Simulation summary

Crystal & Symmetry & Case & Theory & Remark & Result \\
\hline
Cd2CaSSe2 & Imm2 & - & HSE06 & - & computed energy band gap 2.24 eV \\
PdS & P63/mmc & - & BEEF-vdW & doubtful: the cell is unstable against strain in DFT & C11 110.6 GPa; C12 124.4 GPa; C13 91.38 GPa; C33 175.9 GPa; C44 -0.63 GPa \\
ZnSr2PSb & Cmc21 & at 4 GPa & PBEsol+D3 & - & volume 25.1 Å^3/atom \\
ZrNiSb & Cmcm & - & r2SCAN+D3(BJ) & - & enthalpy of formation -0.47 eV per atom \\
MnN & I4/mmm & -1% biaxial strain in the (001) plane & PBEsol+SOC & - & computed energy band gap 0.00 eV \\
Mn4NbTi & P-3m1 & - & PBEsol & - & enthalpy of formation -0.26 eV per atom \\
PbBa4SeI2 & P2/m & -4.5% biaxial strain in the (001) plane & r²SCAN & - & volume 42.2 Å^3/atom \\
MgLi3 & Pm-3m & - & r²SCAN & doubtful & average Fermi velocity 8.031 10⁵ m/s \\
MoZrTi2Te8 & P2/m & - & rVV10 & without LO-TO splitting & ω_max(Γ) 250 cm^-1 \\
AlCu4Ni2 & R3m & -1.6% biaxial strain in the (0001) plane & r²SCAN & - & electronic DOS in a window of about ±0.2 eV centered on the Fermi energy 0.580 states/eV per atom; max. atomic spin moment m_s 0.457 μB \\
Al3Ga4SbAs6 & R3m & - & SevenNet-l3i5+D3(BJ) (machine-learned potential) & without LO-TO splitting & ω_max(Γ) 373 cm^-1 \\
Cu4Pd5 & I4/mmm & -2% biaxial strain in the (100) plane & HSE06 & - & electronic DOS in a window of about ±0.2 eV centered on the Fermi energy 0.337 states/eV per atom; strain-induced change in total energy 7.973 meV atom⁻¹; mean in-plane stress σ_∥ (positive = tensile) -4.626 GPa \\